Calculated properties

CaCrO₇P₂ (space group P-1) was studied in r2SCAN+U, where its B_0 equals 67 GPa.
Within r2SCAN, intermetallic Ni₅CuZn₃ (space group I4mm) (remark: the magnetic order is undecided) is found to have a net magnetic moment μ of 0.04 μ_B/atom.
β-NOTa (space group P2₁/c) was studied in r2SCAN, where its modulus of rigidity equals 142 GPa and its elastic modulus equals 366 GPa.
Within PBEsol, Be₂La₂O₇Si (space group P-42₁m) (temperature: 300) is found to have a largest eigenvalue of the κ_l tensor at room temperature (Peierls–Boltzmann equation, DFT-PBEsol) of 8.07 W/m-K, an orientation-averaged κ_ph at room temperature with all elements monoisotopic, from PBEsol Boltzmann transport of 7.53 W/m-K, a four-phonon scattering fraction for heat-carrying phonons at room temperature (BTE, PBEsol) of 4.1 %, a Λ_50 (PBEsol phonon BTE, 300 K) of 73.7 nm, an a-axis lattice thermal conductivity at room temperature (BTE, PBEsol) of 7.25 W/m-K and a κ_L along b at room temperature (BTE, PBEsol) of 7.25 W/m-K.
BiIr2Te3 (space group P-3m1) was studied in r2SCAN+rVV10, where its V/N equals 24.9 Å³ per atom.
ZnSb₂ (zinc antimonide) (space group Pna2₁) (temperature: 600, bands: hse06, carriers: electrons, doping: 19) was studied in strained cells' levels (r2SCAN, without spin-orbit coupling), where its CBM deformation potential E_def equals 1.5 eV.
LuNiO₃ perovskite (space group P2₁/c) was studied in r2SCAN+U, where its crystallographic density D_x equals 9.10 g/cc and its formation energy with respect to competing phases equals -5 meV per atom.
Cd₂HgMg₄Sb₁₆Zn (space group P1) was studied in r2SCAN+rVV10, where its V/N equals 30.6 Å³ per atom.
HfSnO₄ (hafnium tin oxide) (space group Cmmm) (temperature: 300) was studied in Boltzmann equation in PET-MAD, on a structure that the potential relaxed and DFT didn't, where its coherence fraction κ_C/κ_L at room temperature (MLIP, BTE) equals 0.68 %, its four-phonon scattering fraction for heat-carrying phonons at room temperature (BTE, MLIP) equals 4.1 %, its MFP below which phonons contribute 50% of κ_lat at room temperature (ML potential, BTE) equals 69.1 nm, its lattice contribution to the a-axis thermal conductivity at room temperature (MLFF + BTE) equals 24.61 W/m-K, its BTE-calculated LTC along the b axis at room temperature using a machine-learning force field (MLFF) equals 26.57 W/m-K and its MLIP-based BTE lattice thermal conductivity along c at room temperature equals 44.31 W/m-K.
TiSn7O16 (space group Immm) was studied in r2SCANh, where its net magnetic moment μ equals 0.00 μ_B/atom.
Within r2SCAN, Mg₂HgTe₃ (magnesium mercury telluride) (space group I-4m2) is found to have a B_0 of 38 GPa.
Zr2BS (space group R-3m) was studied in r2SCAN, where its net magnetic moment μ equals 0.00 μ_B/atom.
Hf4B4BiS (space group P-6m2) (spin-orbit: if heavy) was studied in the bands' velocities (r2SCAN, with PBEsol's spin-orbit correction), where its ħω_p (r²SCAN) equals 4.19 eV.
ordered Ba₀.₅Sr₀.₅Ag₂ (space group P6/mmm) was studied in r2SCAN, where its crystallographic density D_x equals 6.46 g/cc, its formation energy with respect to competing phases equals 5 meV per atom, its energy of cohesion equals 2.83 eV atom⁻¹ and its DOS(E_F) equals 0.36 per eV per atom.
Within r2SCAN+rVV10, Cu2SeS (space group R3m) is found to have a crystallographic density D_x of 5.46 g/cc, a formation energy with respect to competing phases of 10 meV per atom, an energy of cohesion of 3.75 eV atom⁻¹ and a DOS(E_F) of 0.44 per eV per atom.
NaCa2Ga2N2H (space group I4/mmm) was studied in r2SCAN, where its heat of formation equals -0.67 eV atom⁻¹.